According to PET-OMat-S (machine-learned potential), GaAlNAs (space group P3m1, #156) has a formation energy per atom of -0.35 eV per atom.

At the DFT-PBEsol level, Na$_2$H$_2$BiI (space group Pm, #6) shows a formation energy per atom of -0.51 eV per atom.

At the DFT-PBEsol level, Li2NbBiO6 (space group R3) shows a formation energy per atom of -1.86 eV per atom.

According to WC, Fe$_5$NiO$_8$ (space group F$\bar{4}$3m, #216) (remark: doubtful: it includes the strain energy of another functional's geometry) has a formation energy per atom of -1.18 eV per atom.

At the DFT-PBE level, Ta$_4$CN$_3$ (space group Cmmm, #65) shows a formation energy per atom of -0.84 eV per atom.

At the PET-OMat-S (machine-learned potential) level, ScNbCS (space group R3m, #160) shows a formation energy per atom of -1.06 eV per atom.

According to SevenNet-l3i5 (machine-learned potential), Pt$_5$InP (space group P4/mmm, #123) has a formation energy per atom of -0.45 eV per atom.

According to DFT-r2SCAN, PtPdSi$_2$ (space group Cc, #9) (remark: doubtful: it includes the strain energy of another functional's geometry) has a formation energy per atom of -0.61 eV per atom.